Simulation summary

Crystal, Case, Functional, Remark, Result
clean (110) facet of Mo, "reaction [C4H7O]* + MoF6 → F* + [C4H7O]MoF5* at a full inhibitor layer of butanal (bound by butanal → C4H7O* + ½ H2; 5.9 per nm²), at a gas pressure of 10 Pa, in a 1.54 nm² simulation cell", transition-state theory on r2SCAN+rVV10, "not checked against measurements; each molecule is taken to wait as the bound ion; from a constrained structure, not a true saddle; other bonds change too; the adsorbed precursor is ionized, so this holds only at about one per cell; the product can fall back, so it assumes a further step that takes 1 s; the top may be a constrained point on the way into the layer; with estimated vibrations", "log10(r_net / s⁻¹) per site at 250 °C, competing reactions neglected -5.9; log10(r_net / s⁻¹) per site at 400 °C, competing reactions neglected -4.9; log10(r_net / s⁻¹) per site at 550 °C, competing reactions neglected -5.8"
"amorphous Si3N4, surface groups: 4.3 NH2/nm² + 4.3 NH/nm²", "reaction [C4H10O3Si]H* + MoCl5 → [C4H10O3Si]MoCl4* + HCl at a full inhibitor layer of butyltrihydroxysilane (bound by Si(nBu)(OH)3 + NH2* → SiC4H11O3* + NH3; 3.4 per nm²), at a gas pressure of 10 Pa, in a 1.16 nm² simulation cell", transition-state theory on optB88-vdW//r2SCAN+rVV10, "not checked against measurements; from a constrained structure, not a true saddle; its edge-sharing tetrahedra may be unusually reactive; its electronic state is in doubt; one patch of a glass that a learned potential made; the slab has a lower form; with estimated vibrations", "log10(r_net / s⁻¹) per site at 250 °C, competing reactions neglected -3.7; log10(r_net / s⁻¹) per site at 400 °C, competing reactions neglected -3.3; log10(r_net / s⁻¹) per site at 550 °C, competing reactions neglected -3.1"
clean (0001) facet of Ru, "reaction [C2H3O2]* + Ru(acac)3 → acac* + [C2H3O2]Ru(acac)2* (Ru(acac)3 = tris(acetylacetonato)ruthenium) at a full inhibitor layer of acetic acid (bound by AcOH → C2H3O2* + ½ H2; 7.6 per nm²), less one molecule per cell,, at a gas pressure of 10 Pa, in a 1.57 nm² simulation cell", transition-state theory on r2SCAN+rVV10, "not checked against measurements; from a constrained structure, not a true saddle; its electronic state is in doubt; the final products' energy is unknown; with estimated vibrations", "log10(r_net / s⁻¹) per site at 150 °C, competing reactions neglected -61.1; log10(r_net / s⁻¹) per site at 250 °C, competing reactions neglected -50.8; log10(r_net / s⁻¹) per site at 350 °C, competing reactions neglected -43.8"
clean (111) facet of Pt, "reaction [C4H10O3P]* + Ru(tmm)(CO)3 → [C4H10O3P]Ru(tmm)(CO)2* + CO (Ru(tmm)(CO)3 = tricarbonyl(trimethylenemethane)ruthenium) at a full inhibitor layer of butylphosphonic acid (bound by BuPO3H2 → PC4H10O3* + ½ H2; 4.8 per nm²), less one molecule per cell,, at a gas pressure of 10 Pa, in a 1.67 nm² simulation cell", transition-state theory on rev-vdW-DF2//r2SCAN+rVV10, "not checked against measurements; from a constrained structure, not a true saddle; the reference layer relaxed to a lower form; with estimated vibrations", "log10(r_net / s⁻¹) per site at 150 °C, competing reactions neglected -17.2; log10(r_net / s⁻¹) per site at 250 °C, competing reactions neglected -14.3; log10(r_net / s⁻¹) per site at 350 °C, competing reactions neglected -12.3"
a-HfO2 with an OH site density of 6.7 sites/nm², "reaction C5H7O2* + H2O → Hacac + OH* at a full inhibitor layer of acetylacetone (enol) (bound by Hacac + OH* → C5H7O2* + H2O; 3.3 per nm²), at a gas pressure of 10 Pa, in a 1.19 nm² simulation cell", transition-state theory on rev-vdW-DF2//r2SCAN+rVV10, r2SCAN+rVV10 missed its lab check on layers' densities and losses; a lower path may exist; one patch of a glass that a learned potential made; the loss may only thin the layer; the saddle may be that of another motion, "log10(r_net / s⁻¹) per site at 150 °C, competing reactions neglected -13.6; log10(r_net / s⁻¹) per site at 250 °C, competing reactions neglected -10.9; log10(r_net / s⁻¹) per site at 350 °C, competing reactions neglected -8.9; log10(r_net / s⁻¹) per site at 450 °C, competing reactions neglected -7.5"
"bare NiSi(010), in the setting Pnma, whose b is the shortest axis", "reaction Hf(NEtMe)4 → HfC9H24N3* + C3H8N* (Hf(NEtMe)4 = tetrakis(ethylmethylamido)hafnium), 2.26 nm² cell, gas at 10 Pa", transition-state theory on optB88-vdW//r2SCAN+rVV10, r2SCAN+rVV10 missed its lab check on sticking probabilities; the slab has a lower form, "log10(r_net / s⁻¹) per site at 150 °C, competing reactions neglected 4.1; log10(r_net / s⁻¹) per site at 250 °C, competing reactions neglected 4.0; log10(r_net / s⁻¹) per site at 350 °C, competing reactions neglected 2.0; log10(r_net / s⁻¹) per site at 450 °C, competing reactions neglected -1.1"
TiN(100) (clean surface), "reaction [C2H3O2]* + Ru(cymene)(chd) → [C2H3O2]Ru(cymene)* + chd (Ru(cymene)(chd) = (1,3-cyclohexadiene)(p-cymene)ruthenium) at a full inhibitor layer of acetic acid (bound by AcOH → C2H3O2* + ½ H2; 5.6 per nm²), at a gas pressure of 10 Pa, in a 1.78 nm² simulation cell", transition-state theory on rev-vdW-DF2//r2SCAN+rVV10, "not checked against measurements; from a constrained structure, not a true saddle; its electronic state is in doubt; the final products' energy is unknown; with estimated vibrations", "log10(r_net / s⁻¹) per site at 150 °C, competing reactions neglected -59.4; log10(r_net / s⁻¹) per site at 250 °C, competing reactions neglected -48.5; log10(r_net / s⁻¹) per site at 350 °C, competing reactions neglected -41.1"
bare Rh(111), "reaction Ru(tmm)(CO)3 → C7H5O3Ru* + H* (by C-H scission; Ru(tmm)(CO)3 = tricarbonyl(trimethylenemethane)ruthenium) at a full inhibitor layer of aniline (bound by aniline → C6H6N* + ½ H2; 3.0 per nm²), 0.99 nm² cell, gas at 10 Pa", transition-state theory on optB88-vdW//r2SCAN+rVV10, not checked against measurements; assumes that the H is carried off; its electronic state is in doubt; r2SCAN+rVV10's magnetism here may be an artefact; with estimated vibrations, "log10(r_net / s⁻¹) per site at 150 °C, competing reactions neglected -15.3; log10(r_net / s⁻¹) per site at 250 °C, competing reactions neglected -12.9; log10(r_net / s⁻¹) per site at 350 °C, competing reactions neglected -11.1"
Si0.5Ge0.5(100)-(2×1):H (1 H per dimer atom), "reaction Si-H* + SiH3Cl → Si-Cl* + SiH4, at a gas pressure of 10 Pa, in a 1.22 nm² simulation cell", transition-state theory on rev-vdW-DF2//r2SCAN+rVV10, this method missed its lab check on sticking probabilities; one random arrangement of the alloy; with estimated vibrations, "log10(r_net / s⁻¹) per site at 150 °C, competing reactions neglected -14.7; log10(r_net / s⁻¹) per site at 250 °C, competing reactions neglected -11.6; log10(r_net / s⁻¹) per site at 350 °C, competing reactions neglected -9.5; log10(r_net / s⁻¹) per site at 450 °C, competing reactions neglected -8.0"
"disordered RuO2 layer on Ru(0001), with 3.8 OH per nm² (a model of ruthenium's native oxide)", "reaction O-[C3H9Si]* + Ru(EtCp)2 → O-Ru(EtCp)* + [C3H9Si]EtCp (Ru(EtCp)2 = bis(ethylcyclopentadienyl)ruthenium) at a full inhibitor layer of (dimethylamino)trimethylsilane (bound by SiMe3(NMe2) + H* → SiC3H9* + C2H7N; 2.5 per nm²), at a gas pressure of 10 Pa, in a 1.57 nm² simulation cell", transition-state theory on optB88-vdW//r2SCAN+rVV10, "not checked against measurements; from a constrained structure, not a true saddle; its electronic state is in doubt; one patch of a glass that a learned potential made; the final products' energy is unknown; with estimated vibrations", "log10(r_net / s⁻¹) per site at 150 °C, competing reactions neglected -42.0; log10(r_net / s⁻¹) per site at 250 °C, competing reactions neglected -34.2; log10(r_net / s⁻¹) per site at 350 °C, competing reactions neglected -28.8"
"methylated a-SiO2 representing SiOCH, with surface densities of 2.8 nm⁻² for Si-CH3 and 1.4 nm⁻² for OH", "reaction O-H* + Cu(dmap)2 → O-Cu(dmap)* + Hdmap (Cu(dmap)2 = bis(1-dimethylamino-2-propoxo)copper), at a gas pressure of 10 Pa, in a 1.45 nm² simulation cell", transition-state theory on r2SCAN+rVV10, this method missed its lab check on sticking probabilities; one patch of a glass that a learned potential made; the slab may have a lower form, "log10(r_net / s⁻¹) per site at 150 °C, competing reactions neglected 2.7; log10(r_net / s⁻¹) per site at 250 °C, competing reactions neglected 3.4; log10(r_net / s⁻¹) per site at 350 °C, competing reactions neglected 3.5; log10(r_net / s⁻¹) per site at 450 °C, competing reactions neglected 3.2"
bare W(110), "reaction [C4H9S]* + ZrCl4 → Cl* + [C4H9S]ZrCl3* at a full inhibitor layer of butanethiol (bound by BuSH → C4H9S* + ½ H2; 6.1 per nm²), less one molecule per cell,, 1.48 nm² cell, gas at 10 Pa", transition-state theory on optB88-vdW//r2SCAN+rVV10, "not checked against measurements; from a constrained structure, not a true saddle; the reference layer relaxed to a lower form; the top may be a constrained point on the way into the layer; with estimated vibrations", "log10(r_net / s⁻¹) per site at 150 °C, competing reactions neglected -5.7; log10(r_net / s⁻¹) per site at 250 °C, competing reactions neglected -4.7; log10(r_net / s⁻¹) per site at 350 °C, competing reactions neglected -4.3"
TiC(100) (clean surface), "reaction RuCp2 → Ru(C5H5)* + C5H5* (RuCp2 = bis(cyclopentadienyl)ruthenium), at a gas pressure of 10 Pa, in a 1.21 nm² simulation cell", transition-state theory on r2SCAN+rVV10, this method missed its lab check on sticking probabilities; a lower path may exist; a structure isn't fully relaxed; the path was followed in a higher electronic state; with estimated vibrations, "log10(r_net / s⁻¹) per site at 150 °C, competing reactions neglected -17.4; log10(r_net / s⁻¹) per site at 250 °C, competing reactions neglected -14.0; log10(r_net / s⁻¹) per site at 350 °C, competing reactions neglected -11.7; log10(r_net / s⁻¹) per site at 450 °C, competing reactions neglected -10.1"
a-MoO3 with 4.1 OH/nm² (Mo native oxide model), "reaction [C2H5O]* + MoO2Cl2 → Cl* + [C2H5O]MoO2Cl at a full inhibitor layer of ethanol (bound by EtOH + OH* → C2H5O* + H2O; 3.4 per nm²), at a gas pressure of 10 Pa, in a 1.46 nm² simulation cell", transition-state theory on optB88-vdW//r2SCAN+rVV10, "not checked against measurements; a structure isn't fully relaxed; from a constrained structure, not a true saddle; one patch of a glass that a learned potential made; with estimated vibrations", "log10(r_net / s⁻¹) per site at 250 °C, competing reactions neglected 2.9; log10(r_net / s⁻¹) per site at 400 °C, competing reactions neglected 2.1; log10(r_net / s⁻¹) per site at 550 °C, competing reactions neglected 1.6"
clean (111) facet of Cu, "reaction Ru(PhEt)(Et-chd) → Ru(Et-chd)* + PhEt* (Ru(PhEt)(Et-chd) = (1-ethyl-1,4-cyclohexadiene)(ethylbenzene)ruthenium), at a gas pressure of 10 Pa, in a 1.48 nm² simulation cell", transition-state theory on optB88-vdW//r2SCAN+rVV10, "r2SCAN+rVV10 missed its lab check on sticking probabilities; a by-product's leaving isn't counted; the product can fall back, so it assumes a further step that takes 1 s; the saddle may be that of another motion", "log10(r_net / s⁻¹) per site at 150 °C, competing reactions neglected 2.6; log10(r_net / s⁻¹) per site at 250 °C, competing reactions neglected 1.5; log10(r_net / s⁻¹) per site at 350 °C, competing reactions neglected -0.5; log10(r_net / s⁻¹) per site at 450 °C, competing reactions neglected -2.1"
amorphous InGaZnO4 with 6.9 OH per nm², "reaction [C6H5N]H* + Ru(EtCp)2 → [C6H5N]Ru(EtCp)* + EtCpH (Ru(EtCp)2 = bis(ethylcyclopentadienyl)ruthenium) at a full inhibitor layer of aniline (bound by aniline + OH* → C6H6N* + H2O; 4.3 per nm²), less one molecule per cell,, 1.16 nm² cell, gas at 10 Pa", transition-state theory on optB88-vdW//r2SCAN+rVV10, not checked against measurements; a higher saddle may lie on the way; crowded by its periodic images; one patch of a glass that a learned potential made; the slab has a lower form; with estimated vibrations, "log10(r_net / s⁻¹) per site at 150 °C, competing reactions neglected -36.1; log10(r_net / s⁻¹) per site at 250 °C, competing reactions neglected -29.5; log10(r_net / s⁻¹) per site at 350 °C, competing reactions neglected -25.0"
clean (0001) facet of Co, "reaction RuCpEt(CO)2 → Ru(C5H5)(CO)2* + Et* (RuCpEt(CO)2 = dicarbonyl(cyclopentadienyl)(ethyl)ruthenium), at a gas pressure of 10 Pa, in a 0.84 nm² simulation cell", transition-state theory on rev-vdW-DF2//r2SCAN+rVV10, this method missed its lab check on sticking probabilities; a lower path may exist; a structure isn't fully relaxed; with estimated vibrations, "log10(r_net / s⁻¹) per site at 150 °C, competing reactions neglected 4.2; log10(r_net / s⁻¹) per site at 250 °C, competing reactions neglected 4.2; log10(r_net / s⁻¹) per site at 350 °C, competing reactions neglected 4.1; log10(r_net / s⁻¹) per site at 450 °C, competing reactions neglected 4.0"
hydroxylated m-ZrO2(-111) slab carrying 4.5 bridging OH per nm², "reaction O-H* + Zr(NMe2)4 → O-Zr(NMe2)3* + HNMe2 (Zr(NMe2)4 = tetrakis(dimethylamido)zirconium) at a full inhibitor layer of butanethiol (bound by BuSH + OH* → C4H9S* + H2O; 3.0 per nm²), at a gas pressure of 10 Pa, in a 1.33 nm² simulation cell", transition-state theory on r2SCAN+rVV10, not checked against measurements; an unconfirmed saddle; other bonds change too; the true top may be higher; with estimated vibrations, "log10(r_net / s⁻¹) per site at 150 °C, competing reactions neglected 3.1; log10(r_net / s⁻¹) per site at 250 °C, competing reactions neglected 1.1; log10(r_net / s⁻¹) per site at 350 °C, competing reactions neglected -0.5"
a-Si2N2O with mixed termination (1.7 NH2 + 3.4 OH + 3.4 NH per nm²), "reaction O-H* + Ru(PhEt)(Et-chd) → O-Ru(Et-chd)(PhEt·H)* (Ru(PhEt)(Et-chd) = (1-ethyl-1,4-cyclohexadiene)(ethylbenzene)ruthenium), at a gas pressure of 10 Pa, in a 1.18 nm² simulation cell", transition-state theory on rev-vdW-DF2//r2SCAN+rVV10, "this method missed its lab check on sticking probabilities; a higher saddle may lie on the way; a lower path may exist; an unconfirmed saddle; crowded by its periodic images; from a constrained structure, not a true saddle; its edge-sharing tetrahedra may be unusually reactive; one patch of a glass that a learned potential made; the product can fall back, so it assumes a further step that takes 1 s; the slab has a lower form; with estimated vibrations", "log10(r_net / s⁻¹) per site at 150 °C, competing reactions neglected -20.4; log10(r_net / s⁻¹) per site at 250 °C, competing reactions neglected -19.6; log10(r_net / s⁻¹) per site at 350 °C, competing reactions neglected -19.0; log10(r_net / s⁻¹) per site at 450 °C, competing reactions neglected -18.6"
"rutile SnO2(110), hydroxylated (terminal OH: 4.7 nm⁻², bridging OH: 4.7 nm⁻²)", "reaction O-[C3H9Si]* + HfCl4 → O-HfCl3* + [C3H9Si]Cl at a full inhibitor layer of (dimethylamino)trimethylsilane (bound by SiMe3(NMe2) + H* → SiC3H9* + C2H7N; 2.3 per nm²), at a gas pressure of 10 Pa, in a 1.29 nm² simulation cell", transition-state theory on r2SCAN+rVV10, "not checked against measurements; from a constrained structure, not a true saddle; sensitive to the slab's thickness; the top may be a constrained point on the way into the layer; with estimated vibrations", "log10(r_net / s⁻¹) per site at 150 °C, competing reactions neglected -12.1; log10(r_net / s⁻¹) per site at 250 °C, competing reactions neglected -10.0; log10(r_net / s⁻¹) per site at 350 °C, competing reactions neglected -8.6"
amorphous Al2O3 with 7.2 OH per nm², "reaction O-H* + InCp → O-In* + CpH (InCp = (cyclopentadienyl)indium) at a full inhibitor layer of (dimethylamino)trimethylsilane (bound by SiMe3(NMe2) + H* → SiC3H9* + C2H7N; 2.7 per nm²), 1.11 nm² cell, gas at 10 Pa", transition-state theory on ωB97M-V//r2SCAN+rVV10, not checked against measurements; one patch of a glass that a learned potential made; the slab has a lower form; with estimated vibrations, "log10(r_net / s⁻¹) per site at 150 °C, competing reactions neglected -3.1; log10(r_net / s⁻¹) per site at 250 °C, competing reactions neglected -2.5; log10(r_net / s⁻¹) per site at 350 °C, competing reactions neglected -2.0"
"Ge(100)-(2×1), with one H on each dimer atom", "reaction aniline → NHPh* + H* (by N-H scission), 1.28 nm² cell, gas at 10 Pa", transition-state theory on optB88-vdW//r2SCAN+rVV10, "r2SCAN+rVV10 missed its lab check on sticking probabilities; the product can fall back, so it assumes a further step that takes 1 s", "log10(r_net / s⁻¹) per site at 150 °C, competing reactions neglected -12.2; log10(r_net / s⁻¹) per site at 250 °C, competing reactions neglected -12.5; log10(r_net / s⁻¹) per site at 350 °C, competing reactions neglected -12.7; log10(r_net / s⁻¹) per site at 450 °C, competing reactions neglected -12.7"
"Co native oxide surface model: wurtzite CoO(0001), 5.7 OH/nm², all bridging", "reaction MoCl5 → MoCl4* + Cl* at a full inhibitor layer of 3-hexyne (bound by hexyne + H* → C6H11*; 2.8 per nm²), less one molecule per cell,, at a gas pressure of 10 Pa, in a 1.40 nm² simulation cell", transition-state theory on HSE06-D3(BJ)//r2SCAN+rVV10, "not checked against measurements; a surface atom is drawn up, over an unknown barrier; the product can fall back, so it assumes a further step that takes 1 s; with estimated vibrations", "log10(r_net / s⁻¹) per site at 250 °C, competing reactions neglected 4.1; log10(r_net / s⁻¹) per site at 400 °C, competing reactions neglected 4.1; log10(r_net / s⁻¹) per site at 550 °C, competing reactions neglected 4.0"
"Si(100)-(2×1), with one NH2 and one H on each dimer, and every NH2 on the same side of the row", "reaction N-H* + Hf(NEtMe)4 → N-Hf(NEtMe)3* + HNEtMe (Hf(NEtMe)4 = tetrakis(ethylmethylamido)hafnium), 1.18 nm² cell, gas at 10 Pa", transition-state theory on HSE06-D3(BJ)//r2SCAN+rVV10, r2SCAN+rVV10 missed its lab check on sticking probabilities; crowded by its periodic images, "log10(r_net / s⁻¹) per site at 150 °C, competing reactions neglected 3.5; log10(r_net / s⁻¹) per site at 250 °C, competing reactions neglected 2.0; log10(r_net / s⁻¹) per site at 350 °C, competing reactions neglected 0.8; log10(r_net / s⁻¹) per site at 450 °C, competing reactions neglected 0.0"
"Cu2O(100) with 5.6 bridging OH per nm² (a model of copper's native oxide), carrying the product of O-H* + MoOCl4 → O-MoOCl3* + HCl", "reaction MoOCl3* + H2 → MoHOCl2* + HCl, 1.43 nm² cell, gas at 10 Pa", transition-state theory on rev-vdW-DF2//r2SCAN+rVV10, not checked against measurements; the precursor's own reaction is doubtful, "log10(r_net / s⁻¹) per site at 150 °C, competing reactions neglected -9.3; log10(r_net / s⁻¹) per site at 250 °C, competing reactions neglected -7.0; log10(r_net / s⁻¹) per site at 350 °C, competing reactions neglected -5.4; log10(r_net / s⁻¹) per site at 450 °C, competing reactions neglected -4.3"
"amorphous WO3 with 4.1 OH per nm² (a model of tungsten's native oxide), carrying the product of O-H* + Ru(C6H6)(chd) → O-Ru(C6H6)(chd·H)*", "reaction Ru(C6H6)(chd·H)* + H2 → RuH(C6H6)* + chd·H2, at a gas pressure of 10 Pa, in a 1.46 nm² simulation cell", transition-state theory on r2SCAN+rVV10, not checked against measurements; a lower path may exist; one patch of a glass that a learned potential made; other bonds change too; with estimated vibrations, "log10(r_net / s⁻¹) per site at 150 °C, competing reactions neglected -2.6; log10(r_net / s⁻¹) per site at 250 °C, competing reactions neglected -1.3; log10(r_net / s⁻¹) per site at 350 °C, competing reactions neglected -0.4; log10(r_net / s⁻¹) per site at 450 °C, competing reactions neglected 0.3"
"amorphous Ta2O5 with 4.7 OH per nm², carrying the product of O-H* + MoO2Br2 → O-MoO2Br* + HBr", "reaction MoO2Br* + H2 → MoHOBr(OH)*, at a gas pressure of 10 Pa, in a 1.27 nm² simulation cell", transition-state theory on optB88-vdW//r2SCAN+rVV10, "not checked against measurements; one patch of a glass that a learned potential made; the precursor's own reaction is doubtful; the product can fall back, so it assumes a further step that takes 1 s; the reference surface relaxed to a lower form; the slab has a lower form; with estimated vibrations", "log10(r_net / s⁻¹) per site at 150 °C, competing reactions neglected -19.9; log10(r_net / s⁻¹) per site at 250 °C, competing reactions neglected -18.4; log10(r_net / s⁻¹) per site at 350 °C, competing reactions neglected -17.3; log10(r_net / s⁻¹) per site at 450 °C, competing reactions neglected -16.5"
(0001)-oriented 4H-SiC whose topmost Si atoms each carry one chemisorbed H, "reaction Si-H* + Hf(OtBu)4 → Si-Hf(OtBu)3* + tBuOH (Hf(OtBu)4 = tetrakis(tert-butoxo)hafnium), at a gas pressure of 10 Pa, in a 1.56 nm² simulation cell", transition-state theory on r2SCAN+rVV10, "this method missed its lab check on sticking probabilities; from a constrained structure, not a true saddle; on the hexagonally stacked one of this polytype's two terraces; with estimated vibrations", "log10(r_net / s⁻¹) per site at 150 °C, competing reactions neglected -26.2; log10(r_net / s⁻¹) per site at 250 °C, competing reactions neglected -22.4; log10(r_net / s⁻¹) per site at 350 °C, competing reactions neglected -19.8; log10(r_net / s⁻¹) per site at 450 °C, competing reactions neglected -17.9"